Calculated properties

crystal, case, functional, remark, result
bare TiN(100), "reaction C2H5O* → C2H5* + O* at a full inhibitor layer of ethanol (bound by EtOH → C2H5O* + ½ H2; 6.7 per nm²), 1.78 nm² cell", RPBE//r2SCAN+rVV10, r2SCAN+rVV10 missed its lab check on layers' densities and losses, activation barrier 2.03 eV
"aminated monoclinic HfO2(001), with 3.8 bridging NH2 and 3.8 bridging OH per nm²", "reaction O-H* + Ru(EtCp)2 → O-Ru(EtCp)* + EtCpH (Ru(EtCp)2 = bis(ethylcyclopentadienyl)ruthenium), 1.06 nm² cell", r2SCAN+rVV10, this method missed its lab check on barriers; a higher saddle may lie on the way; crowded by its periodic images; the slab has a lower form, activation barrier (from the adsorbed state) 2.33 eV; transition-state energy (relative to the separated reactants) 1.34 eV
a-SiO2 at 4.1 OH nm⁻² with surface-bound O-Co(CO)2* from the CpCo(CO)2 + O-H* ligand-exchange step with cyclopentadiene elimination, "reaction Co(CO)2* + H2 → CoH(CO)2* + H* (with that H on an atom that held the fragment), 1.45 nm² cell", r2SCAN+rVV10, not checked against measurements; a higher saddle may lie on the way; a lower path may exist; one patch of a glass that a learned potential made; other bonds change too; the precursor's own reaction is doubtful; the slab has a lower form, activation barrier (from the adsorbed state) 0.78 eV; transition-state energy (relative to the separated reactants) 0.74 eV